When an O atom (bonded to 1 Ga and 3 Zn; 3.97 Å from the defect) at interstitial H (charge +1; as a hydroxyl; nearest metals Zn at 2.4 Å, Zn at 2.5 Å, Zn at 2.5 Å, In at 2.7 Å and Ga at 2.9 Å) in amorphous InGaZnO4 is calculated with DFT-r2SCAN (remark: such values missed their lab check; a learned potential made the glass), the ¹⁷O quadrupole coupling constant (C_Q) is -2.44 MHz and the quadrupole asymmetry parameter η is 0.56.